Computed values

According to DFT (r2SCAN), a Si dangling bond (backed by three Si) with added SH near the interface of nitrided SiO2 on Si(001) (at a depth of 1.4 Å in the Si from interface 1) (remark: one site in one model; the site was built around H, so may be tight; a lower structure may be missing; its depth differs with its charge; not checked against measurements) has a binding energy (positive if bound) relative to a free SH radical (charge 0 before and after) of 2.99 eV, a binding energy (positive if bound) relative to a free SH radical (Fermi level at the VBM of Si) of 2.99 eV, a binding energy (positive if bound) relative to a free SH radical (Fermi level at mid-gap of Si) of 2.99 eV and a binding energy (positive if bound) relative to a free SH radical (Fermi level at the CBM of Si) of 2.80 eV.

At the hybrid DFT (HSE06) level, a near-interface Ga dangling bond (3 × N back bonds) with SH added, Si₃N₄ on polar GaN faces (0.6 Å deep in GaN, interface 1, Ga-face (0001) GaN/Si₃N₄) (remark: one site in one model; the site was built around H, so may be tight; a lower structure may be missing; a nearby site is lower; a lower state of another sort isn't counted; not checked against measurements) shows a binding energy (positive if bound) relative to a free SH radical (charge +1 before and after) of -0.41 eV.